Relaxed structures from a DFT study of Sr on Hf's site next to interstitial Li in HfO2 (P21/c)

They can include metastable forms and reference structures, such as a clean host or a free molecule. Learned potentials proposed many of the starting structures, and made any amorphous part.

A periodic cell (Hf47LiO96Sr, charge -1), relaxed in HSE06:
145
Lattice="-4.2489 10.3633 -5.2169 4.2489 10.3633 5.2169 11.0918 -5.1816 -5.2374" pbc="T T T"
Hf 7.753 5.404 -8.94
O 6.19 6.524 -7.98
O 6.673 3.863 -7.744
O 6.662 9.027 -7.731
O 8.476 0.842 -7.029
O 8.477 6.029 -7.03
O 3.387 6.061 -7.036
O 8.444 11.219 -7.012
Hf 5.099 4.971 -6.765
Hf 5.078 10.13 -6.73
Hf 7.32 2.382 -6.333
Hf 2.175 7.537 -6.309
Hf 7.313 7.557 -6.328
O 9.057 -1.757 -6.066
O 9.059 3.421 -6.091
O 9.048 8.635 -6.069
O 3.923 3.459 -6.049
O -1.204 8.63 -6.039
O 3.895 8.632 -6.031
O 10.886 -3.913 -5.36
O 5.765 6.442 -5.398
O 10.837 1.243 -5.336
O 5.75 1.255 -5.349
O 0.599 6.441 -5.324
O 10.847 6.439 -5.346
O 0.608 11.626 -5.338
O 5.744 11.594 -5.322
O 10.841 11.62 -5.34
O 6.235 3.912 -5.155
O 6.235 9.089 -5.162
O 1.089 9.109 -5.125
O 8.05 1.73 -4.429
O 2.913 6.879 -4.425
O 8.052 6.934 -4.427
O -2.167 12.129 -4.396
O 2.937 12.057 -4.423
O 8.048 12.112 -4.41
Hf 9.763 -2.393 -4.166
Hf 4.672 2.768 -4.181
Hf 9.784 2.797 -4.17
Hf 4.64 7.99 -4.159
Hf 9.772 8.003 -4.152
Hf -0.461 7.987 -4.14
Hf -0.422 13.168 -4.147
Hf 4.648 13.169 -4.138
Hf 9.77 13.179 -4.148
Hf 6.9 0.201 -3.712
Hf 1.766 5.382 -3.681
Hf 6.928 5.38 -3.747
Hf 11.974 5.401 -3.702
Hf 1.738 10.57 -3.707
Hf 6.853 10.572 -3.709
Hf 11.994 10.583 -3.718
Hf 6.87 15.756 -3.7
Hf 11.863 0.214 -3.642
O 8.676 4.325 -3.534
O 8.641 -0.861 -3.428
O 3.461 4.246 -3.425
O 3.363 9.434 -3.413
O -1.613 9.529 -3.443
O 8.592 9.501 -3.439
O 3.469 14.647 -3.408
O 8.606 14.69 -3.435
O 5.233 6.409 -2.892
O 5.31 1.302 -2.738
O 10.375 1.345 -2.704
O 0.207 6.514 -2.713
O 10.415 6.529 -2.733
O 5.651 9.177 -2.672
O 0.177 11.701 -2.72
O 5.291 11.745 -2.723
O 10.452 11.728 -2.746
O 5.325 16.859 -2.697
O 5.836 3.765 -2.583
O 5.782 -1.349 -2.505
O 0.677 3.845 -2.493
O 10.93 3.831 -2.522
O 0.655 9.019 -2.505
O 10.919 9.038 -2.534
O 0.641 14.205 -2.517
O 5.797 14.228 -2.501
O 7.609 5.803 -1.871
O 7.608 0.814 -1.799
O 2.516 0.913 -1.793
O 2.52 6.007 -1.756
O 12.722 6.053 -1.818
O 2.471 11.237 -1.813
O 7.605 11.219 -1.819
Hf 4.374 4.946 -1.668
O 2.444 16.344 -1.728
Hf 9.332 4.951 -1.56
Hf 4.218 -0.217 -1.544
Hf -0.897 4.957 -1.525
Hf -0.889 10.15 -1.528
Hf 4.185 10.166 -1.543
Hf 9.364 10.164 -1.543
Hf 4.209 15.329 -1.523
Hf -0.897 15.356 -1.525
Hf 6.468 2.347 -1.1
Hf 1.353 2.407 -1.076
Hf 11.548 2.393 -1.068
Hf 1.321 7.559 -1.099
Sr 6.434 7.621 -1.129
Hf 11.535 7.569 -1.089
Hf 1.316 12.746 -1.084
Hf 6.438 12.743 -1.112
Hf 1.322 17.923 -1.082
O 8.221 3.366 -0.855
O 13.281 3.459 -0.825
O 3.054 3.568 -0.762
O 3.024 8.621 -0.811
O 3.043 13.805 -0.811
O 8.403 8.679 -0.743
O 9.998 6.415 -0.11
O 4.863 11.686 -0.138
O 4.647 6.273 -0.001
O 0.247 3.941 0.123
O 5.433 3.883 0.059
O 10.479 3.909 0.116
O 0.256 9.107 0.098
O 10.634 9.113 0.13
O 0.247 14.3 0.101
O 5.353 14.31 0.108
O 0.241 19.483 0.114
Li 2.946 5.448 0.238
O 5.196 9.248 0.175
O 2.02 6.893 0.829
O 12.314 6.889 0.785
O 2.06 12.09 0.807
O 7.188 12.076 0.772
O 2.049 17.305 0.834
O 7.216 6.882 1.008
Hf 3.788 8.03 1.101
Hf 8.896 7.989 1.095
Hf 3.788 13.167 1.072
Hf 6.009 5.411 1.526
Hf 5.994 10.609 1.521
O 2.617 4.394 1.748
O 2.591 9.497 1.82
O 7.707 9.513 1.807
O 2.632 14.7 1.784
O 4.427 6.548 2.535
O 4.439 11.709 2.495
O 4.917 9.046 2.744
Hf 3.352 10.161 3.698

A periodic cell (Hf47LiO96Sr, charge +2, net moment 1 μB), relaxed in HSE06:
145
Lattice="-4.2489 10.3633 -5.2169 4.2489 10.3633 5.2169 11.0918 -5.1816 -5.2374" pbc="T T T"
Sr 7.8 5.162 -8.951
O 6.089 6.557 -7.848
O 6.45 3.695 -7.658
O 6.691 9.036 -7.737
O 8.51 11.255 -7.085
O 8.507 0.869 -7.028
O 3.334 6.008 -7.039
O 8.633 6.13 -6.968
Hf 5.073 4.964 -6.752
Hf 5.106 10.131 -6.77
Hf 2.265 7.554 -6.379
Hf 7.215 2.363 -6.304
Hf 7.291 7.526 -6.319
O 9.018 3.507 -6.087
O 3.947 8.618 -6.054
O 9.009 -1.742 -6.031
O 3.888 3.465 -5.995
O 8.999 8.677 -5.984
O -1.256 8.767 -5.896
O 10.852 -3.858 -5.438
O 10.805 1.285 -5.436
O 0.655 6.443 -5.38
O 5.717 11.608 -5.355
O 5.718 1.248 -5.332
O 5.727 6.415 -5.295
O 10.9 6.464 -5.252
O 10.937 11.531 -5.332
O 0.622 11.648 -5.318
O 1.187 9.149 -5.164
O 6.219 3.906 -5.091
O 6.218 9.092 -5.119
O -1.927 12.011 -4.581
O 8.041 12.015 -4.471
O 8.044 1.733 -4.427
O 2.908 6.925 -4.433
O 8.036 6.884 -4.414
O 2.916 12.108 -4.413
Hf -0.217 7.938 -4.296
Hf 9.695 13.134 -4.154
Hf 4.659 13.165 -4.152
Hf 9.794 -2.449 -4.121
Hf 4.647 2.801 -4.132
Hf 9.752 2.815 -4.134
Hf 4.655 7.978 -4.14
Hf 9.714 7.979 -4.116
Hf -0.322 13.269 -4.132
Hf 6.907 0.197 -3.709
Hf 11.988 0.193 -3.713
Hf 1.801 5.38 -3.707
Hf 6.852 5.388 -3.695
Hf 12.008 5.401 -3.659
Hf 11.909 10.462 -3.664
Hf 1.776 10.623 -3.69
Hf 6.849 10.558 -3.714
Hf 6.862 15.736 -3.726
O 8.614 -0.889 -3.439
O 3.482 4.312 -3.407
O 8.589 4.32 -3.439
O -2.11 8.089 -3.425
O 3.438 9.478 -3.414
O 8.563 9.468 -3.384
O 3.483 14.693 -3.423
O 8.549 14.654 -3.439
O 10.428 1.324 -2.775
O 5.32 1.323 -2.726
O 0.206 6.535 -2.748
O 5.293 6.522 -2.717
O 10.409 6.515 -2.705
O 10.41 11.615 -2.737
O 0.19 11.743 -2.68
O 5.289 11.683 -2.747
O 5.301 16.877 -2.743
O 0.401 9.098 -2.598
O 5.795 -1.339 -2.526
O 5.779 3.84 -2.494
O 10.879 3.843 -2.522
O 0.675 3.851 -2.522
O 5.767 9.024 -2.512
O 10.898 9.019 -2.503
O 5.783 14.19 -2.523
O 0.706 14.26 -2.477
Li -1.322 7.399 -1.876
O 7.624 0.848 -1.816
O 2.529 0.915 -1.788
O 7.598 6.044 -1.799
O 2.513 6.07 -1.832
O 12.726 6.058 -1.813
O 2.478 11.219 -1.801
O 7.604 11.241 -1.826
O 2.524 16.452 -1.748
Hf 4.247 -0.182 -1.553
Hf 4.243 15.323 -1.561
Hf -0.903 4.859 -1.506
Hf 4.238 4.983 -1.525
Hf 9.323 4.97 -1.537
Hf 9.3 10.144 -1.521
Hf 4.227 10.163 -1.542
Hf -0.91 15.307 -1.499
Hf -0.823 10.303 -1.34
Hf 1.267 17.967 -1.159
Hf 1.309 2.402 -1.149
Hf 6.467 2.37 -1.117
Hf 11.532 2.367 -1.121
Hf 1.37 7.546 -1.079
Hf 11.536 7.541 -1.072
Hf 6.434 7.559 -1.094
Hf 6.451 12.744 -1.099
Hf 1.363 12.773 -1.057
O 8.163 3.443 -0.831
O 3.056 3.522 -0.783
O 13.154 3.505 -0.808
O 8.137 8.649 -0.79
O 3.016 8.672 -0.809
O 3.064 13.826 -0.821
O 9.971 6.433 -0.117
O 4.867 6.457 -0.108
O 4.878 11.631 -0.138
O 0.09 19.275 -0.055
O 0.267 3.911 0.107
O 10.445 3.914 0.088
O 5.413 3.971 0.111
O 0.254 9.115 0.128
O 5.336 9.122 0.087
O 10.465 9.105 0.094
O 0.236 14.228 0.139
O 5.36 14.307 0.094
O 2.069 6.87 0.751
O 7.172 6.933 0.814
O 12.29 6.89 0.799
O 2.108 12.073 0.804
O 7.182 12.076 0.803
O 2.088 17.346 0.87
Hf 3.789 7.995 1.065
Hf 8.907 7.99 1.08
Hf 3.809 13.16 1.059
Hf 6.038 5.44 1.541
Hf 6.007 10.576 1.498
O 2.591 4.23 1.83
O 2.606 9.468 1.827
O 7.712 9.479 1.842
O 2.613 14.68 1.792
O 4.435 6.542 2.493
O 4.47 11.698 2.458
O 4.943 9.048 2.672
Hf 3.339 10.139 3.706

A periodic cell (Hf47LiO96Sr, charge +1), relaxed in HSE06:
145
Lattice="-4.2489 10.3633 -5.2169 4.2489 10.3633 5.2169 11.0918 -5.1816 -5.2374" pbc="T T T"
Sr 7.866 5.215 -8.977
O 6.093 6.564 -7.849
O 6.474 3.709 -7.674
O 6.7 9.041 -7.738
O 8.493 11.253 -7.055
O 8.511 0.865 -7.03
O 3.339 6.006 -7.035
O 8.586 6.052 -6.871
Hf 5.094 4.97 -6.765
Hf 5.109 10.135 -6.776
Hf 2.267 7.552 -6.377
Hf 7.227 2.368 -6.314
Hf 7.296 7.525 -6.323
O 9.033 3.477 -6.083
O 3.95 8.616 -6.057
O 9.003 -1.739 -6.036
O 3.903 3.461 -6.016
O 9.023 8.651 -6.02
O -1.246 8.759 -5.901
O 10.799 -3.867 -5.446
O 10.808 1.301 -5.444
O 0.658 6.434 -5.382
O 5.721 11.612 -5.354
O 5.724 1.25 -5.339
O 5.726 6.419 -5.296
O 10.899 6.473 -5.252
O 10.942 11.545 -5.332
O 0.63 11.63 -5.328
O 1.192 9.141 -5.161
O 6.229 3.912 -5.103
O 6.22 9.099 -5.124
O 8.038 12.044 -4.451
O -2.104 12.225 -4.474
O 8.041 1.737 -4.423
O 2.903 6.932 -4.426
O 8.014 6.93 -4.382
O 2.923 12.105 -4.414
Hf -0.207 7.929 -4.295
Hf -0.454 13.21 -4.158
Hf 4.658 13.168 -4.156
Hf 9.717 13.151 -4.159
Hf 9.811 -2.449 -4.129
Hf 4.655 2.807 -4.143
Hf 9.755 2.813 -4.136
Hf 4.655 7.983 -4.143
Hf 9.718 7.985 -4.12
Hf 6.909 0.198 -3.706
Hf 11.996 0.205 -3.714
Hf 1.804 5.365 -3.698
Hf 6.857 5.396 -3.701
Hf 12.01 5.409 -3.658
Hf 11.917 10.465 -3.663
Hf 1.767 10.629 -3.698
Hf 6.854 10.567 -3.719
Hf 6.868 15.742 -3.725
O 8.6 4.337 -3.455
O 8.618 -0.885 -3.439
O 3.507 4.333 -3.432
O -2.096 8.092 -3.424
O 3.44 9.487 -3.419
O 8.581 9.496 -3.406
O 3.477 14.687 -3.424
O 8.56 14.667 -3.447
O 10.424 1.331 -2.771
O 0.209 6.523 -2.752
O 5.319 1.328 -2.733
O 5.299 6.531 -2.718
O 10.403 6.524 -2.708
O 10.416 11.623 -2.738
O 0.158 11.706 -2.684
O 5.293 11.69 -2.749
O 5.301 16.875 -2.743
O 0.413 9.077 -2.59
O 5.796 -1.342 -2.527
O 0.687 3.838 -2.51
O 5.794 3.844 -2.507
O 10.879 3.846 -2.52
O 5.77 9.031 -2.518
O 10.9 9.023 -2.502
O 0.695 14.238 -2.471
O 5.782 14.195 -2.525
Li -1.311 7.384 -1.876
O 7.62 0.849 -1.812
O 2.525 0.881 -1.836
O 7.591 6.033 -1.795
O 2.516 6.066 -1.822
O 12.712 6.05 -1.807
O 2.473 11.227 -1.808
O 7.6 11.23 -1.821
O 2.517 16.44 -1.746
Hf 4.241 -0.182 -1.564
Hf 4.233 15.319 -1.562
Hf -0.883 4.849 -1.506
Hf 4.257 4.984 -1.525
Hf 9.322 4.971 -1.54
Hf 9.303 10.148 -1.523
Hf 4.228 10.168 -1.548
Hf -0.903 15.319 -1.51
Hf -0.822 10.296 -1.329
Hf 1.272 17.97 -1.164
Hf 1.366 2.364 -1.069
Hf 6.45 2.377 -1.107
Hf 11.536 2.376 -1.115
Hf 11.538 7.545 -1.069
Hf 1.373 7.551 -1.086
Hf 6.433 7.559 -1.093
Hf 6.455 12.748 -1.103
Hf 1.358 12.78 -1.064
O 8.164 3.441 -0.836
O 3.082 3.512 -0.849
O 13.168 3.503 -0.812
O 8.146 8.635 -0.809
O 3.021 8.678 -0.819
O 3.068 13.819 -0.818
O 9.971 6.43 -0.119
O 4.861 6.458 -0.108
O 4.881 11.634 -0.142
O 0.111 19.292 -0.058
O 0.244 3.945 0.108
O 10.446 3.921 0.089
O 5.395 3.958 0.1
O 0.256 9.126 0.131
O 5.338 9.12 0.077
O 10.459 9.107 0.094
O 0.241 14.238 0.142
O 5.365 14.301 0.095
O 2.051 6.913 0.761
O 7.165 6.915 0.812
O 12.282 6.906 0.808
O 2.104 12.08 0.81
O 7.19 12.085 0.79
O 2.093 17.349 0.87
Hf 3.791 8.002 1.064
Hf 8.901 7.979 1.075
Hf 3.819 13.152 1.077
Hf 6.007 5.405 1.531
Hf 6.011 10.587 1.498
O 2.65 4.373 1.797
O 2.608 9.479 1.817
O 7.719 9.47 1.819
O 2.618 14.677 1.79
O 4.44 6.548 2.493
O 4.459 11.679 2.455
O 4.946 9.042 2.661
Hf 3.348 10.151 3.701

A periodic cell (Hf47LiO96Sr, net moment 1 μB), relaxed in HSE06:
145
Lattice="-4.2489 10.3633 -5.2169 4.2489 10.3633 5.2169 11.0918 -5.1816 -5.2374" pbc="T T T"
Sr 7.88 5.227 -8.965
O 6.082 6.558 -7.844
O 6.521 3.686 -7.675
O 6.691 9.031 -7.735
O 8.512 0.927 -7.058
O 3.345 5.995 -7.032
O 8.468 11.229 -7.04
Hf 5.103 4.958 -6.77
O 8.54 6.038 -6.81
Hf 5.1 10.125 -6.768
Hf 2.26 7.536 -6.366
Hf 7.184 2.34 -6.265
Hf 7.286 7.522 -6.305
O 3.941 8.602 -6.053
O -1.264 8.673 -6.062
O 8.983 -1.706 -6.022
O 3.909 3.438 -6.024
O 8.996 3.415 -6.037
O 9.019 8.635 -6.022
O 10.784 -3.869 -5.451
O 10.826 1.261 -5.387
O 0.688 6.368 -5.406
O 5.692 1.222 -5.319
O 5.722 6.406 -5.291
O 10.896 6.475 -5.271
O 10.836 11.55 -5.341
O 0.624 11.614 -5.334
O 5.716 11.601 -5.349
O 1.12 9.099 -5.163
O 6.215 3.902 -5.095
O 6.209 9.096 -5.12
O -2.134 12.258 -4.464
O 8.017 1.7 -4.398
O 2.905 6.921 -4.42
Hf -0.375 7.829 -4.434
O 2.922 12.097 -4.427
O 8.015 12.062 -4.429
O 8.001 6.951 -4.345
Hf 4.658 13.145 -4.16
Hf 9.723 13.14 -4.157
Hf -0.456 13.192 -4.156
Hf 9.807 -2.455 -4.13
Hf 4.633 2.801 -4.133
Hf 9.736 2.79 -4.123
Hf 4.647 7.978 -4.138
Hf 9.744 7.986 -4.126
Hf 6.887 0.167 -3.69
Hf 11.982 0.193 -3.707
Hf 1.782 5.369 -3.697
Hf 6.858 5.397 -3.696
Hf 11.994 5.402 -3.674
Hf 11.961 10.546 -3.719
Hf 1.75 10.609 -3.716
Hf 6.855 10.558 -3.711
Hf 6.873 15.737 -3.725
O 8.588 4.326 -3.45
O 8.604 -0.905 -3.424
O 3.493 4.342 -3.443
O 3.463 9.5 -3.442
O 8.584 9.499 -3.422
O 3.479 14.666 -3.449
O 8.577 14.667 -3.439
O -1.147 9.202 -3.168
O 10.405 1.316 -2.751
O 5.307 16.864 -2.755
O 5.306 1.32 -2.724
O 5.289 6.523 -2.713
O 10.395 6.507 -2.717
O 0.159 6.584 -2.749
O 10.404 11.612 -2.73
O 0.172 11.706 -2.691
O 5.298 11.683 -2.743
O 5.79 -1.36 -2.523
O 5.778 3.835 -2.51
O 10.87 3.833 -2.507
O 0.674 3.863 -2.499
O 5.77 9.02 -2.514
O 10.901 9.011 -2.513
O 0.687 14.225 -2.486
O 5.784 14.18 -2.523
O 0.811 9.125 -2.391
Li -1.454 7.516 -2.118
O 7.602 0.821 -1.797
O 2.503 0.851 -1.812
O 2.489 6.04 -1.815
O 7.574 6.005 -1.782
O 12.711 6.054 -1.821
O 7.593 11.204 -1.804
O 2.509 11.256 -1.836
O 2.518 16.405 -1.806
Hf 4.233 -0.194 -1.57
Hf 4.223 15.284 -1.58
Hf -0.901 4.882 -1.501
Hf 4.248 4.973 -1.526
Hf 9.32 4.962 -1.536
Hf 9.312 10.124 -1.539
Hf 4.216 10.158 -1.55
Hf -0.917 15.301 -1.518
Hf -0.875 10.231 -1.355
Hf 1.35 2.369 -1.071
Hf 6.444 2.368 -1.106
Hf 11.532 2.368 -1.107
Hf 11.538 7.547 -1.086
Hf 6.427 7.551 -1.094
Hf 6.449 12.731 -1.095
Hf 1.338 12.755 -1.08
Hf 1.246 17.901 -1.127
Hf 1.364 7.517 -1.05
O 8.171 3.417 -0.851
O 3.088 3.485 -0.87
O 13.165 3.497 -0.811
O 8.157 8.599 -0.834
O 3.03 8.657 -0.805
O 3.055 13.816 -0.812
O 4.853 6.442 -0.105
O 9.974 6.424 -0.127
O 4.876 11.611 -0.138
O 0.114 19.295 -0.046
O 0.233 3.933 0.107
O 5.39 3.94 0.09
O 10.442 3.916 0.095
O 5.348 9.104 0.083
O 10.457 9.092 0.093
O 0.25 14.263 0.123
O 5.361 14.27 0.106
O 0.205 9.108 0.159
O 2.06 6.903 0.804
O 7.161 6.911 0.806
O 12.283 6.895 0.798
O 2.104 12.058 0.795
O 7.166 12.095 0.812
O 2.054 17.279 0.795
Hf 3.794 7.997 1.08
Hf 8.895 7.967 1.067
Hf 3.801 13.151 1.081
Hf 6.004 5.393 1.523
Hf 6 10.57 1.504
O 2.644 4.365 1.787
O 2.597 9.474 1.816
O 7.743 9.502 1.772
O 2.608 14.659 1.815
O 4.431 6.524 2.499
O 4.456 11.687 2.459
O 4.93 9.027 2.667
Hf 3.346 10.14 3.701

A periodic cell (Hf47LiO96Sr, charge -1), relaxed in HSE06:
145
Lattice="-4.2489 10.3633 -5.2169 4.2489 10.3633 5.2169 11.0918 -5.1816 -5.2374" pbc="T T T"
Sr 7.797 5.283 -8.963
O 6.05 6.589 -7.828
O 6.495 3.694 -7.657
O 6.703 9.045 -7.738
O 8.496 0.916 -7.042
O 3.332 6 -7.02
O 8.485 11.244 -7.042
Hf 5.092 4.972 -6.758
O 8.562 6.059 -6.82
Hf 5.109 10.127 -6.764
Hf 7.178 2.35 -6.257
Hf 2.239 7.545 -6.348
Hf 7.307 7.525 -6.309
O 3.947 8.602 -6.053
O 8.984 -1.689 -6.011
O 3.91 3.449 -6.016
O 8.993 3.402 -6.014
O -1.22 8.689 -6.021
O 9.029 8.654 -6.027
O 10.768 -3.841 -5.47
O 10.843 1.274 -5.377
O 0.674 6.415 -5.372
O 5.692 1.229 -5.316
O 5.736 6.409 -5.285
O 10.898 6.458 -5.308
O 0.633 11.624 -5.332
O 5.727 11.608 -5.348
O 10.853 11.562 -5.336
O 1.156 9.134 -5.173
O 6.215 3.908 -5.082
O 6.222 9.104 -5.121
O -2.132 12.271 -4.468
O 8.02 1.706 -4.387
O 2.915 6.939 -4.408
O 2.933 12.109 -4.418
O 8.028 12.068 -4.435
O 8.01 6.958 -4.348
Hf -0.333 7.98 -4.275
Hf 9.733 13.148 -4.157
Hf -0.444 13.19 -4.161
Hf 4.659 13.158 -4.151
Hf 9.803 -2.427 -4.13
Hf 4.633 2.816 -4.12
Hf 9.749 2.793 -4.138
Hf 4.665 7.984 -4.141
Hf 9.764 7.983 -4.145
Hf 6.888 0.18 -3.684
Hf 12.002 0.219 -3.717
Hf 1.767 5.397 -3.696
Hf 6.872 5.403 -3.692
Hf 11.99 5.405 -3.705
Hf 1.78 10.58 -3.685
Hf 6.869 10.564 -3.712
Hf 11.991 10.564 -3.727
Hf 6.874 15.748 -3.721
O 3.531 9.533 -3.451
O 8.606 -0.891 -3.419
O 8.592 4.324 -3.442
O 3.491 4.359 -3.446
O 8.597 9.501 -3.428
O 3.492 14.677 -3.437
O 8.577 14.681 -3.441
O -1.454 9.173 -3.187
O 5.316 1.334 -2.721
O 10.414 1.323 -2.748
O 5.303 6.532 -2.709
O 10.402 6.504 -2.733
O 0.133 6.558 -2.725
O 10.414 11.62 -2.735
O 0.192 11.683 -2.711
O 5.322 11.698 -2.74
O 5.308 16.877 -2.75
O 5.797 -1.351 -2.523
O 5.779 3.848 -2.502
O 10.885 3.837 -2.527
O 0.683 3.869 -2.498
O 0.88 9.039 -2.495
O 5.805 9.026 -2.508
O 10.906 9.005 -2.517
O 0.694 14.215 -2.489
O 5.79 14.197 -2.512
Li -1.537 7.516 -2.148
O 7.609 0.828 -1.79
O 2.511 0.864 -1.812
O 7.592 6.015 -1.783
O 2.492 6.059 -1.819
O 12.714 6.061 -1.839
O 7.612 11.218 -1.807
O 2.54 11.263 -1.821
O 2.531 16.415 -1.82
Hf 4.238 -0.189 -1.558
Hf -0.885 4.902 -1.494
Hf 4.243 4.99 -1.528
Hf 9.333 4.965 -1.542
Hf 9.328 10.127 -1.548
Hf -0.865 10.168 -1.481
Hf 4.244 10.16 -1.542
Hf -0.895 15.317 -1.522
Hf 4.231 15.317 -1.55
Hf 1.354 2.379 -1.073
Hf 6.45 2.373 -1.093
Hf 11.538 2.373 -1.111
Hf 1.372 7.58 -1.088
Hf 6.44 7.557 -1.09
Hf 11.553 7.552 -1.094
Hf 1.341 12.744 -1.081
Hf 6.456 12.74 -1.095
Hf 1.305 17.913 -1.087
O 3.096 3.493 -0.873
O 8.178 3.43 -0.844
O 13.166 3.51 -0.813
O 3.089 8.65 -0.803
O 8.169 8.61 -0.831
O 3.056 13.834 -0.801
O 4.869 6.448 -0.102
O 9.983 6.433 -0.132
O 4.89 11.62 -0.136
O 0.115 19.302 -0.046
O 0.242 3.947 0.107
O 5.395 3.949 0.093
O 10.451 3.924 0.093
O 0.22 9.112 0.108
O 5.381 9.112 0.092
O 10.467 9.102 0.093
O 0.265 14.269 0.118
O 5.366 14.286 0.111
O 2.072 6.932 0.807
O 7.178 6.913 0.803
O 12.285 6.904 0.799
O 2.107 12.064 0.793
O 7.174 12.103 0.814
O 2.114 17.23 0.781
Hf 3.808 7.998 1.088
Hf 8.906 7.979 1.068
Hf 3.804 13.163 1.083
Hf 6.016 5.399 1.527
Hf 6.009 10.576 1.51
O 2.662 4.381 1.779
O 2.61 9.488 1.804
O 7.751 9.506 1.78
O 2.608 14.641 1.838
O 4.455 6.531 2.51
O 4.463 11.694 2.455
O 4.947 9.037 2.677
Hf 3.35 10.144 3.691
